| compound | space group | functional | E_form [eV per atom] |
|---|---|---|---|
| FeCu4Ge2S7 | C2 | r2SCAN | -0.45 |
| La4Ir3Ge | Pmm2 | r2SCAN | -0.81 |